We ran r²SCAN+rVV10 on the reaction Mo(cht)(CO)3 → Mo(cht)(CO)2* + CO (Mo(cht)(CO)3 = tricarbonyl(cycloheptatriene)molybdenum) on a-TiO₂ with an OH site density of 4.1 sites/nm² (A = 1.46 nm² per cell) (remark: one patch of a glass that a learned potential made) and found that its Mo–O separation at the saddle point for the bond that forms is 2.42 Å, its d_TS(Mo–C) of the bond cleaved in the reaction is 2.75 Å and its minimum possible magnitude of the transition state's imaginary frequency is 131 cm⁻¹.
We ran r²SCAN+rVV10 on the reaction MoCl5 → MoCl4* + Cl* (opening one of the surface's Si-O bonds) on a-SiO₂ with 4.1 F/nm² (A = 1.45 nm² per cell) (remark: one patch of a glass that a learned potential made; the slab has a lower form) and found that its Mo–O separation at the saddle point for the bond that forms is 1.90 Å, its Cl–Si separation at the saddle point for the bond that forms is 2.10 Å, its d_TS(Mo–Cl) of the bond cleaved in the reaction is 2.67 Å, its d_TS(O–Si) of the bond cleaved in the reaction is 2.69 Å and its minimum possible magnitude of the transition state's imaginary frequency is 19 cm⁻¹.